First-principles data

Formula & Case & Method & Remark & Energy of the crystal that it was cut from relative to the bulk monoclinic (P21/c) phase [meV per cation] \\
\hline
freestanding Hf$_{0.5}$Zr$_{0.5}$O$_{2}$ membrane with (110) faces and 7 cation layers, derived from the tetragonal P42/nmc polymorph & 3.6 x 3.6 x 5.2 Å reference cell for hkl, interleaved Hf and Zr planes, uncovered surfaces & PBEsol on r2SCAN+rVV10 geometries & not checked against measurements & 106.6 \\